DFT results

We ran DFT-LDA on the (10-10) surface of YAgPb [P-62m] (19.6 Å film) and found that its near-Fermi-level density of states (DOS, window half-width ≈ 0.2 eV) is 0.259 states/eV per atom.
When a (110)-oriented surface of MgTi [Pm-3m] (14.1 Å film) is calculated with DFT (PBE), the near-Fermi-level density of states (DOS, window half-width ≈ 0.2 eV) is 1.362 states/eV per atom.
When a (010)-oriented surface of MoTa [Cmmm] (9.3 Å film) is calculated with DFT (PBE), the near-Fermi-level density of states (DOS, window half-width ≈ 0.2 eV) is 0.818 states/eV per atom.
When a (010)-oriented surface of zirconium monogermanide [Pnma] (7.9 Å film) is calculated with AM05, the near-Fermi-level density of states (DOS, window half-width ≈ 0.2 eV) is 0.521 states/eV per atom.
When a (110)-oriented surface of HgY [Pm-3m] (7.8 Å film) is calculated with r2SCAN meta-GGA (remark: doubtful), the near-Fermi-level density of states (DOS, window half-width ≈ 0.2 eV) is 0.879 states/eV per atom.
When a (111)-oriented surface of nickel (4.1 Å film) is calculated with WC, the near-Fermi-level density of states (DOS, window half-width ≈ 0.2 eV) is 1.964 states/eV per atom, the spin polarisation near the Fermi level is -81.11 % and the maximum spin magnetic moment on a single atom is 0.741 μ_B.
We ran r²SCAN+SOC on a (111)-oriented surface of Ga3Ti [Pm-3m] (11.4 Å film) and found that its near-Fermi-level density of states (DOS, window half-width ≈ 0.2 eV) is 0.291 states/eV per atom.
When a (001)-oriented surface of B11 AgZr [P4/nmm] (6.5 Å film) is calculated with rev-vdW-DF2, the near-Fermi-level density of states (DOS, window half-width ≈ 0.2 eV) is 2.112 states/eV per atom.
When a (001) film of W2Mo (about 14 Å thick, with Nb for the outermost W) is calculated with DFT (PBEsol), the near-Fermi-level density of states (DOS, window half-width ≈ 0.2 eV) is 0.936 states/eV per atom.
We ran RPBE on NiCoHfSi2 [I-4m2] and found that its near-Fermi-level density of states (DOS, window half-width ≈ 0.2 eV) is 0.564 states/eV per atom, its spin polarisation near the Fermi level is 2.66 % and its maximum spin magnetic moment on a single atom is 0.550 μ_B.
We ran r2SCAN meta-GGA on elemental ruthenium [Fm-3m] and found that its near-Fermi-level density of states (DOS, window half-width ≈ 0.2 eV) is 1.036 states/eV per atom and its avg. Fermi velocity vF is 7.105 10⁵ m/s.
We ran DFT (PBEsol) on a (001)-oriented surface of Ta2HfSi6 [C222] (13.3 Å film) and found that its near-Fermi-level density of states (DOS, window half-width ≈ 0.2 eV) is 0.505 states/eV per atom.